Simulation summary

With r2SCANh, we obtain for Ge6Si6PS26 (space group No. 1) an E_form of -0.53 eV/atom.

With r2SCAN, we obtain for NbO2 (space group P21/c) an E_form of -2.78 eV/atom. When NbO2 (I41/a) is measured, the formation enthalpy is -799.3 kJ/mol (298 K).

With PBEsol, we obtain for Ta2PdB (space group No. 63) an E_form of -0.59 eV/atom.

With r2SCAN, we obtain for La3WO6Cl3 (space group No. 176) an E_form of -3.22 eV/atom.

With r2SCAN, we obtain for La2WO6 (space group No. 15) an E_form of -3.28 eV/atom. Measurements on La2WO6 (phase not stated) find a formation enthalpy of -2807 kJ/mol.

Calculations on Sc6Ni12Pt4Si7 (space group F-43m) with r2SCAN yield an E_form of -0.84 eV/atom.

With HSE06, we obtain for Cu2Zn3SiS6 (space group No. 157) an E_form of -0.77 eV/atom.

Calculations on V3Mn5Si16 (space group Fmmm) with r2SCAN yield an E_form of -0.29 eV/atom.